Computed values

r²SCAN predicts that Zn6Pd3La2 in No. 189 has a lanthanum electric field gradient (Vzz) of 2.49 ×10²¹ V/m², an EFG asymmetry parameter η at the La site of 0.00, an abs(CQ) for La of 12.4 MHz, a maximum lanthanum nuclear quadrupole resonance (NQR) frequency of 2.66 MHz, a palladium electric field gradient (Vzz) of -10.2 ×10²¹ V/m² and an EFG asymmetry parameter η at the Pd site of 0.72.

r2SCAN+rVV10 predicts that TlPb2LaSe4 in P2/m has an energy separation ΔE to the next valence band of 1.38 eV.